DFT results

When monoclinic TeAsI (space group C2/m, monoclinic) is calculated with GW (G0W0 from PBE), the calculated band-gap energy is 0.95 eV.
When Ti6RuTeSe (space group P-62m) is calculated with r2SCAN+SOC, the calculated band-gap energy is 0.00 eV.
We ran MN15 on rhombohedral KNbO3 (space group R3m) and found that its calculated band-gap energy is 5.46 eV.
When Ruddlesden–Popper Sr3Ti2O7 (space group I4/mmm, tetragonal) ((110)-plane biaxial strain: -4.5%) is calculated with EV93, the calculated band-gap energy is 2.06 eV. As measured, unstrained Sr3Ti2O7 (layered perovskite, I4/mmm) has a band gap of 3.2 eV.